Computed values

Pb$_{0.381}$Ba$_{0.619}$TiO$_3$ (space group #99), statistically disordered mixed crystal; r²SCAN; cell volume per atom 13 Å^3/atom
(10$\bar{1}$0)-oriented Na$_3$La$_9$O$_{27}$B$_8$ surface (space group #189), terminated by a half-occupied layer of O over 2 La, from the bulk band edges; r²SCAN; electron affinity (EA) 1.6 eV
LaP2 (space group Cc), (010) surface, ending in P over La, from the bulk band edges; r²SCAN; ionization potential (IP) 3.7 eV
(10$\bar{1}$1)-oriented quartz-type GaAsO$_4$ surface, terminated by a half-occupied layer of Ga over GaO, from the bulk band edges; r²SCAN; ionization potential (IP) 9.2 eV
(1 0 1)-oriented Fe$_8$V$_4$Tb surface (space group #139), terminated by V over 4 Fe; r²SCAN; vacuum work function 4.2 eV
(0 0 1)-oriented BaSrO$_4$ surface (space group #12), terminated by O over Ba, from the bulk band edges; HSE; ionization potential (IP) 3.9 eV
Ba$_{0.238}$Sr$_{0.762}$TiO$_3$ (space group #221), statistically disordered mixed crystal; r²SCAN; enthalpy of formation -3.4 eV/atom
(10$\bar{1}$2)-oriented ZnMg$_2$O$_3$ surface (space group #164), terminated by ZnMg2O3 over ZnMg2O3, from the bulk band edges; HSE; electron affinity (EA) 1.1 eV
wurtz-stannite MgCu$_2$SiSe$_4$, Se vacancy ($\mathrm{V_{Se}}$), at (0, 0.35, 0.89) on Wyckoff site 2a, growth optimized to form this defect; r2SCAN with HSE06 band edges (remark: further charges may be stable); charge-state 0 formation energy (E$_F$ at the VB maximum) 2.29 eV
high-temperature WLa$_2$O$_6$, Yb at the La position ($\mathrm{Yb_{La}}$), position 2a, x/a = 0, y/b = 0.04, z/c = 0; r2SCAN with HSE06 band edges; luminescence band width at 300 K for capture of a hole by the defect with charge -1 0.51 eV
(0 0 1)-oriented SrZrP$_2$O$_8$ surface (space group #2), terminated by 2 O over P, from the bulk band edges; r²SCAN; ionization potential (IP) 8.4 eV
AlOCl (space group Pca21), (010) surface, ending in Cl over Al; r2SCAN+rVV10; cleavage energy per unit area 11.5 meV/Å^2; directionally averaged tensile surface stress 0.0 N/m
CsRb2CdH5 (space group I4/mcm), Ba on Rb's site, in equilibrium with the phases into which the crystal would decompose; r2SCAN with HSE06 band edges (remark: further charges may be stable); E$_{form}$ (E$_F$ at midgap) 0.29 eV
HfS$_{0.75}$Se$_{2.25}$ (space group #11), statistically disordered mixed crystal; HSE; gap from the valence-band maximum to the conduction-band edge at zone-boundary k = (0.5, 0, −0.5) 1.23 eV; gap from the valence-band maximum to the conduction-band edge at zone-boundary k = (0, 0, 0.5) 1.47 eV
diamond cubic Si (space group Fd-3m), B on Si's site next to C on Si's site; HSE; binding energy E$_b$ (Fermi level at the valence band maximum, energy released on pairing) -0.75 eV; binding energy E$_b$ (Fermi level in the middle of the gap, energy released on pairing) -0.75 eV; binding energy E$_b$ (Fermi level at the conduction band minimum, energy released on pairing) -0.75 eV; binding energy E$_b$ (neutral defects, energy released on pairing) -0.75 eV
Ni1.5Mn1.5V2O8 (space group Cmce), random alloy; r2SCAN+U; ⟨d$_{NN}$(Ni–O)⟩ 2.07 Å; ⟨d$_{NN}$(Mn–O)⟩ 2.15 Å
ThNBr (space group P4/nmm), N on Br's site; HSE (remark: further charges may be stable); trap level E$_t$ − E$_v$ (4+/3+) 0.57 eV; trap depth E$_c$ − E$_t$ (4+/3+) 3.06 eV; trap level E$_t$ − E$_v$ (3+/2+) 0.62 eV; trap depth E$_c$ − E$_t$ (3+/2+) 3.01 eV; trap level E$_t$ − E$_v$ (2+/+) 1.02 eV; trap depth E$_c$ − E$_t$ (2+/+) 2.60 eV
chalcopyrite copper gallium sulfide (space group I-42d, no. 122), Tm-for-Cu substitution; r2SCAN with HSE06 band edges (remark: further charges may be stable); luminescence band width at 300 K for capture of a hole by the defect with charge 0 0.41 eV
MgHgSi2P4 (space group I-4), Si vacancy, site 2d at 0 0.5 0.75; HSE (remark: further charges may be stable); trap level E$_t$ − E$_v$ (2−/4−) 2.11 eV; trap depth E$_c$ − E$_t$ (2−/4−) 0.09 eV
Zn4P6ON12 (space group I-43m), (110) surface, ending in half a plane of P over 2 N, Zn and P2N3, from the bulk band edges; HSE; electron affinity (EA) 3.2 eV
BaCuTaS4 (space group P2_1/m, monoclinic), (1 1 -2) facet, terminated by CuS over BaS, from the bulk band edges; r2SCAN+rVV10; ionization potential (IP) 5.2 eV
(0 0 1)-oriented RuNdAsO surface (space group #129), terminated by As over 2 Ru and, on the other side, terminated by Nd over 2 O; r²SCAN; mean surface excess energy per unit area 1.26 J/m^2; mean tensile surface stress averaged over in-plane directions -1.0 N/m
Al$_3$GaO$_6$ (space group #148), O self-interstitial ($\mathrm{O_{i}}$); r2SCAN with HSE06 band edges (remark: further charges may be stable); luminescence band width at 300 K for capture of a hole by the defect with charge -2 0.83 eV
(1 1 0)-oriented Zr$_3$MgN surface (space group #221), terminated by a half-occupied layer of Zr over MgZrN; r²SCAN; perpendicular relaxation of the outermost zirconium atoms away from the slab's central plane -0.13 Å
InBa$_2$O$_3$F (space group #129), In on the Ba site ($\mathrm{In_{Ba}}$), on the 2c site with fractional coordinates (0.25, 0.25, 0.38); r2SCAN with HSE06 band edges (remark: further charges may be stable); luminescence band width at 300 K for capture of a hole by the defect with charge -1 0.65 eV
Mg$_{0.75}$Ni$_{0.25}$MoO$_4$ (space group #13), statistically disordered mixed crystal; r2SCAN+U; energy of mixing 0.7 meV per atom; regular-solution interaction parameter 0.022 eV per shared site; net spin magnetic moment per atom 0.00 μ_B/atom; ρ 4.93 g cm⁻³; volume in excess of the Vegard's law prediction 0.0 %
VGaO$_4$ (space group #63), Si at the vanadium position ($\mathrm{Si_{V}}$); HSE; trap level E$_t$ − E$_v$ (+/0) 0.83 eV; trap depth E$_c$ − E$_t$ (+/0) 3.93 eV; trap level E$_t$ − E$_v$ (0/−) 1.29 eV; trap depth E$_c$ − E$_t$ (0/−) 3.48 eV
orpiment (As$_2$S$_3$), F at the S position ($\mathrm{F_{S}}$), 4e Wyckoff site, (x, y, z) = (0.06, 0.71, 0.12); DD-RSH-CAM; trap level E$_t$ − E$_v$ (+/0) 1.51 eV; trap depth E$_c$ − E$_t$ (+/0) 1.52 eV; trap level E$_t$ − E$_v$ (0/−) 2.28 eV; trap depth E$_c$ − E$_t$ (0/−) 0.75 eV
Sr$_3$BaF$_8$ (space group #221), K at the Ba position ($\mathrm{K_{Ba}}$), in the growth environment that most promotes this defect; r2SCAN with HSE06 band edges (remark: further charges may be stable); charge-state 0 formation energy (E$_F$ at the VB maximum) 0.31 eV; charge-state -1 formation energy (E$_F$ at the VB maximum) 2.73 eV
(0 0 1)-oriented Fe$_2$USi$_2$ surface (space group #139), terminated by a half-occupied layer of U over Si; r²SCAN; E$_{surf}$ 1.9 J/m^2
Zn2SnO4 (space group P4122), interstitial O; HSE; 300 K emission peak width (FWHM) for capture of a CBM electron by the +1 charge state 0.89 eV
Ba2Mn3Sb2O2 (space group I4/mmm), neutral Sb vacancy, Sb-rich; r²SCAN; energy of formation 3.0 eV